## polar-face SiO2/4H-SiC structure with one Si atom near the interface replaced by P, 2.3 Å into the amorphous SiO2 from interface 2, the C face, (000-1), of 4H-SiC against SiO2, at a site bonded to 1 C + 3 O
HISS results
remark: one site in one model; shallow levels aren't counted; its depth differs with its charge
stable charge state q at EF = EV (4H-SiC): 1 e
stable defect charge in the n-type limit (EF = E_CBM) of 4H-SiC: -1 e